DFT results

With r2SCAN, we obtain for tungsten carbide [P-6m2, #187] (WC structure, uniaxial tensile stress along [2-1-10] superimposed on a constant 8 GPa hydrostatic pressure, stress and strain measured from the pressurized state) a σ_true (tension, ε = 1%) of 6.47 GPa, a σ_true (tension, ε = 2.5%) of 15.5 GPa, a σ_true (tension, ε = 5%) of 28.6 GPa, a σ_true (tension, ε = 7.5%) of 40.1 GPa, a σ_true (tension, ε = 10%) of 49.7 GPa and a σ_true (tension, ε = 12.5%) of 57.0 GPa.

With optB88-vdW//rev-vdW-DF2, we obtain for CHCHNH2 adsorbate on Ni2Al3(10-11), Al-terminated (remark: the same calculation in rev-vdW-DF2 missed its lab check) a ΔEf (vs. CH4(g), NH3(g), H2(g)) of 1.01 eV.

Calculations on an O atom (neighbours Zn at 2.00 Å (which has 4 O), In at 2.09 Å (4 O), Zn at 2.11 Å (4 O), In at 2.30 Å (6 O); 2.69 Å from the defect) at an O vacancy (charge +2; the missing O was bonded to 2 In and 2 Zn; nearest metals Zn at 2.1 Å, In at 2.2 Å, In at 2.3 Å, Zn at 2.4 Å and Zn at 3.2 Å) in amorphous In-Ga-Zn oxide (In:Ga:Zn = 5:1:6) with LAK with a full core hole on r2SCAN geometries (remark: such values missed their lab check; a learned potential made the glass) yield a ΔE_onset (O K-edge XAS, relative to the same atom without the defect) of -0.09 eV and a shift of the intensity-weighted mean energy of the O K-edge absorption vs. the same atom with the defect absent of 0.13 eV.

With RPBE//r2SCAN+rVV10, we obtain for the etch step *GaF3 + HCl(g) → *GaF3-Cl + H (on 1 O), where Cl is shared with Ga (HCl splitting its H-Cl bond) on fluorinated β-Ga2O3(010) (2.9 nm⁻² terminal F, 8.7 nm⁻² bridging F) (1.37 nm² supercell) (remark: not checked against measurements; other bonds change too; the product isn't quite the equation's; the surface is metastable, as it has a lower form) an Ea,rev of 1.64 eV.